Q: What does r²SCAN-D4/SMD//B3LYP-D4 give for the aqueous cleavage of the Ge-O bond of Ge(OH)F2-OSiH3 (a cluster model of SiGe's oxide) by HF (3 further explicit waters, etchant at 1 mol/L, associative path) (remark: this method missed its lab check)?
A: The Gibbs energy of the first transition state relative to the separated reactants (Ge-F forms and 2 H transfers, 25 °C) is 15.3 kJ/mol, the Gibbs energy of the first intermediate relative to the separated reactants (adduct, 25 °C) is -22.3 kJ/mol, the Gibbs energy of the second transition state relative to the separated reactants (Ge-O forms and H transfer, 25 °C) is -8.6 kJ/mol, the Gibbs energy of the second intermediate relative to the separated reactants (adduct, 25 °C) is -38.1 kJ/mol, the Gibbs energy of the third transition state relative to the separated reactants (2 H transfers, 25 °C) is -20.8 kJ/mol and the Gibbs energy of the third intermediate relative to the separated reactants (adduct, 25 °C) is -19.8 kJ/mol.